Simulation summary

## rearranged form of bare β-Si3N4(0001), recoil ejection of N from the surface, kick 25° from the outward normal at a random open azimuth to the N atom, which has 2 N-Si bonds to the surface and is outermost, 1.50 nm² cell at 0 K, one trajectory after a recoil of 9.981 eV
r2SCAN molecular dynamics results
maximum force opposing ejection of the N atom: 6.91 eV/Å
outward normal displacement of N at peak force: 1.02 Å
emission angle with respect to the normal at the moment the nitrogen escapes the surface: 70 degrees
lateral kinetic energy of the N atom as it clears the surface: 1.06 eV
slab kinetic energy at the moment of N escape: 0.90 eV
maximum displacement magnitude among slab atoms when the N recoil has just cleared the surface: 0.56 Å

## bare NbN(100) surface, recoil ejection of N from the surface, outermost surface N, 5-fold coordinated to Nb, one run after a 7.93 eV kick straight out along the normal, lateral cell area 0.78 nm², 0 K
r2SCAN molecular dynamics results
maximum force opposing ejection of the N atom: 4.78 eV/Å
outward normal displacement of N at peak force: 1.42 Å
emission angle with respect to the normal at the moment the nitrogen escapes the surface: 0 degrees
lateral kinetic energy of the N atom as it clears the surface: 0.00 eV
slab kinetic energy at the moment of N escape: 0.09 eV
maximum displacement magnitude among slab atoms when the N recoil has just cleared the surface: 0.16 Å